DFT results

[r2SCAN+rVV10//rev-vdW-DF2] SiH2I(a) → SiHI(a) + H(a) on the Si-terminated (10-12) face of NbSi2 (remark: not checked against measurements; a bond is so stretched that an adsorbate may be little more than its pieces): reaction energy E_rxn, non-interacting separate adsorbates = -0.26 eV
[r2SCAN+rVV10] clean Ge(001)-2×1, strained by −3.0% in its plane, neutral B atom on Ge's site, 1.20 nm² cell (remark: this method missed its lab check): segregation energy from the ninth to the sixth atomic layer, negative if favourable = -0.02 eV
[r2SCAN-D4//ωB97X-D3(BJ) (ωB97X-V for some structures)] the gas-phase oxidative addition MoCp(CO)(NO) + SiH2Cl2 → Mo(SiH2Cl)CpCl(CO)(NO) (remark: the same calculation in ωB97M-V missed its lab check on transition metals' reaction enthalpies): 298 K reaction enthalpy = -113.1 kJ mol⁻¹
[RPBE//rev-vdW-DF2] scission of surface-bound CH2CCCH into surface-bound CH2CC and CH on Rh(211): E_a from the adsorbed reactant = 1.19 eV
[transition-state theory on PBE0-D3(BJ) on r2SCAN+rVV10 geometries] H-free amorphous silicon oxycarbide with 9 at.% C (Si42C10O64 model), one Xe atom (remark: not checked against measurements; the glass is a bond-switching model; may hold only below about 10^3 Pa; uncertain by an order of magnitude or more; a real film may be far more permeable; in some cells the top is approximate, as no saddle converged): base-10 logarithm of the dilute-gas permeability P in mol/(m s Pa) at 25 °C, median across 5 cells = -46.7
[r2SCAN+rVV10//rev-vdW-DF2] scission of surface-bound Al(CH3)2F into surface-bound Al(CH3)F and CH3 on Mo(111) (remark: the same calculation in rev-vdW-DF2 missed its lab check; the saddle has no imaginary mode on a rigid slab): E_a from the adsorbed reactant = 0.49 eV, E_a,app (from the gas-phase reactant) = -3.09 eV
[RPBE//rev-vdW-DF2] scission of surface-bound Ru(C2H5)(CO) into surface-bound Ru(C2H5) and CO on Ru(10-15) (remark: this method puts whole depositions too far uphill): reaction energy E_rxn, non-interacting separate adsorbates = 0.05 eV
[rev-vdW-DF2] sublimation Ga2(OSiMe3)2Cl4(s) → Ga2(OSiMe3)2Cl4(g), molecular crystal, space group P21/c, 2 formula units per primitive cell, hypothetical packing copied from the Al analogue (remark: this method missed its lab check on differences between like compounds; probably too high, as the crystal has no thermal expansion or disorder): ΔS_sub(298 K, 1 bar) = 239 J/(mol K)
[HSE06 on r2SCAN geometries] InGaZnO4 with an amorphous structure, O atom (bonded to 1 In and 2 Ga; 3.84 Å from the defect) at interstitial H (charge -1; as a hydroxyl; nearest metals Zn at 2.4 Å, Zn at 2.5 Å, Ga at 2.5 Å, Ga at 2.5 Å and In at 2.8 Å) (remark: such values missed their lab check; a learned potential made the glass; metals trap two of the electrons, and in HSE06 such forms are almost never as stable as charge +1): ¹⁷O QCC (C_Q) = 4.64 MHz
[r2SCAN-D4//ωB97X-D3(BJ)] gaseous CoCl2(C2H4), name: dichloro(ethylene)cobalt (remark: not checked against measurements): first vertical ionization energy = 8.97 eV, E(neutral) − E(anion) with both at the neutral equilibrium geometry = 2.16 eV, adiabatic electron affinity = 2.81 eV, VDE of the anion = 3.05 eV
[PBEsol] anatase modification of TiO2, (001) film at -0.5% biaxial strain, space group I41/amd, the ideal anatase cell's axes a ≤ b, single domain at 0 K and fixed strain (remark: the same calculation in r2SCAN+rVV10 missed its lab check): mean zero-frequency dielectric permittivity ε(0) = 47.4, static ε_r perpendicular to the film surface = 29.6, ε_s along a = 56.2, static relative permittivity along the b axis = 56.2, static dielectric tensor component ε_cc = 29.6
[rev-vdW-DF2] the transition state for diffusion of H into the Al(111) surface, 2.0 H atoms/nm², between its most stable site on the surface and that up to 2.15 Å deep: wavenumber ν̃ of the lower of two localised H modes across the path in a static lattice = 459 cm-1, H local vibrational mode (LVM) frequency, higher of two normal to the migration path, host frozen = 739 cm-1
[HSE06 (partly with r2SCAN force constants) + T-matrix and Boltzmann transport] α-Ga2O3 (space group R-3c, #167), vacancy on the O sublattice, neutral, 1e20 defects/cm³, averaged over directions (remark: the same calculation in r2SCAN missed its lab check; may not be converged in the phonon mesh; the change in the bonds probably reaches beyond the atoms calculated; a lower structure may have been missed; this charge state may not be the stable one): κ_L at 200 K = 20.0 W m⁻¹ K⁻¹, κ_L at 400 K = 9.55 W m⁻¹ K⁻¹, κ_L at 600 K = 6.48 W m⁻¹ K⁻¹
[HSE06] an O vacancy near the interface of amorphous SiO2 on amorphous InGaZnO4, 4.2 Å into the amorphous InGaZnO4 from interface 1, at a site bonded to 1 Ga + 2 In (remark: one site in one model): net spin moment, q = +2 = 0.00 μ_B, smallest Ga-In spacing across the vacancy for defect charge +2 = 4.06 Å
[r2SCAN+rVV10] single CH4 molecule on a free-standing nanoporous h-BN monolayer (one N and its three nearest neighbours removed, 6 pore-edge atoms substituted by O), in its physisorption well: net magnetic moment = 0.00 μ_B
[transition-state theory on r2SCAN+rVV10] a-Al2O3 slab with 7.2 surface OH per nm², reaction [C5H7O2]* + HfCl4 → Cl* + [C5H7O2]HfCl3* at a full inhibitor layer of acetylacetone (enol) (bound by Hacac + OH* → C5H7O2* + H2O; 3.6 per nm²), 1.11 nm² cell, gas at 10 Pa (remark: not checked against measurements; a product has no bond to the surface, and might desorb; an unconfirmed saddle; one patch of a glass that a learned potential made; the slab has a lower form; with estimated vibrations): log10 of the net rate per site in s⁻¹ at 150 °C, ignoring competing reactions = -3.5, log10 of the net rate per site in s⁻¹ at 250 °C, ignoring competing reactions = -0.4, log10 of the net rate per site in s⁻¹ at 350 °C, ignoring competing reactions = 0.9
[r2SCAN + T-matrix and Boltzmann transport] 4H-SiC, point defect Bi(C), 4H polytype, hexagonal (h) C site, charge +1, no free-carrier scattering, 1e20 defects/cm³, averaged over directions (remark: this method missed its lab check on dopants that give free carriers; the defect's scattering is probably a little low): phonon thermal conductivity at room temperature with defect-induced force-constant changes but no mass difference = 274 W m⁻¹ K⁻¹
[transition-state theory on optB88-vdW//r2SCAN+rVV10] AlN(0001), with NH2 on three in four of the top Al atoms and NH3 on the rest, reaction N-H* + Hf(OtBu)4 → N-Hf(OtBu)3* + tBuOH (Hf(OtBu)4 = tetrakis(tert-butoxo)hafnium), 1.00 nm² cell, gas at 10 Pa (remark: r2SCAN+rVV10 missed its lab check on sticking probabilities; crowded by its periodic images; the polar slab has an unscreened field): Arrhenius activation energy E_a with the adsorbed state as initial state, T = 250 °C = 1.10 eV, base-10 logarithm of the unimolecular rate constant from the adsorbed state in s⁻¹ at 250 °C = -2.5, decadic logarithm of the reverse reaction rate constant, k in s⁻¹, at 250 °C = 12.9, log10 of the reaction probability per surface collision at 250 °C = -8.5
[one-shot HSE06 on r2SCAN+rVV10 orbitals and geometries] free-standing (011) slab of polar orthorhombic (Pca21) Hf0.5Zr0.5O2 with 4 cation layers, polar axis c, Hf and Zr in alternate planes, with 3 H2O taken up on each face and 1 × (H⁺ taken off on the positive face and H⁺ added on the negative face) per 37 Å² cell (remark: not checked against measurements): surface energy σ (mean of both faces, relative to the crystal and free H2O at 0 K) = 0.0 J/m², total energy referenced to the bulk monoclinic (P21/c) crystal and isolated H2O molecules at T = 0 K = 42.5 meV per cation, bulk energy of the parent phase with respect to monoclinic P21/c bulk = 66.1 meV per cation, cumulative H2O adsorption energy per cell on the initially bare film (negative if energetically favoured) = -7.889 eV
[LDA] wurtzite AlN co-doped with Mg (12.5% of cation sites) and Zr (12.5% of cation sites), stress-free, one quasi-random Al36Mg6Zr6N48 cell, lowest unconstrained path found for polarization reversal in 48 formula units (remark: not checked against measurements): ferroelectric switching barrier = 66.1 meV per formula unit
[transition-state theory on r2SCAN+rVV10] adsorbate-free Pt(111), etch step SF6(g) → 3 F (each on 1 Pt) + SF3 (near the surface, with no covalent bond to it), where the SF3 is held as a cation (SF6 breaking its S-F bond), 1.07 nm² cell (remark: not checked against measurements; a structure isn't fully relaxed; its electronic state is in doubt): log10 of the reaction rate per free site (s⁻¹) from the gas at 1 Torr and 25 °C = -10.2, log10 of the reaction rate per free site (s⁻¹) from the gas at 1 Torr and 250 °C = -3.7, log10 of the reaction rate per free site (s⁻¹) from the gas at 1 Torr and 600 °C = 0.0, log10 of the unimolecular rate constant in s⁻¹ at 25 °C, adsorbed state to transition state = -4.7, log10 of the unimolecular rate constant in s⁻¹ at 250 °C, adsorbed state to transition state = 3.6, log10 of the unimolecular rate constant in s⁻¹ at 600 °C, adsorbed state to transition state = 8.1
[HSE06 on r2SCAN geometries] amorphous In-Ga-Zn oxide (In:Ga:Zn = 1:1:2), O atom (neighbours Zn at 1.87 Å (which has 3 O), Zn at 1.97 Å (4 O), In at 2.05 Å (6 O); 4.19 Å from the defect) at an O vacancy holding one H (charge 0; as H on metal; the missing O was bonded to 1 Ga and 2 Zn; nearest metals Ga at 1.8 Å, Zn at 2.1 Å, Zn at 2.7 Å, Zn at 2.8 Å and Zn at 3.7 Å) (remark: not checked against measurements; a learned potential made the glass; it may ionize in a larger cell; this form is never the stable one in HSE06): ¹⁷O a_iso = -62.1 MHz, ¹⁷O hyperfine tensor eigenvalue closest to zero = -50.7 MHz, ¹⁷O HFC tensor principal value of intermediate magnitude = -51.4 MHz, ¹⁷O hyperfine principal value (largest in magnitude) = -84.2 MHz
[RPBE + harmonic transition-state theory on rescaled r2SCAN geometries and vibrations] W (space group Pm-3n), O migration by the interstitial mechanism, under 1 bar each of H2O and H2, as if the solution stayed dilute and no compound formed (remark: the same calculation in r2SCAN missed its lab check on diffusivities): base-10 logarithm of the permeability in atoms per meter per second at 100 °C = -26.0, base-10 logarithm of the permeability in atoms per meter per second at 400 °C = -5.5, base-10 logarithm of the permeability in atoms per meter per second at 800 °C = 4.1
[rev-vdW-DF2] reaction H2* + Cl* → HCl* + H* on Ru/Si-terminated CsCl-type RuSi(110) (remark: not checked against measurements): reaction energy E_rxn, non-interacting separate adsorbates = 0.63 eV